DFT results

Compound	Symmetry	Case	Method	Calculated direct band gap [eV]
Ta₃VO₁₀	Pm	-	hybrid DFT (HSE06)	2.682
CdGeI₆	-	freestanding sheet, biaxially strained in plane by -0.8%	DFT (PBEsol)	0.383
GeZr2O6	C2	+1.5% uniaxial strain along [001], other dimensions held	HSE06@PBE	6.233
ordered Sc₀.₅Ga₀.₅N	R3̄m	-	GW (G0W0@PBE)	4.052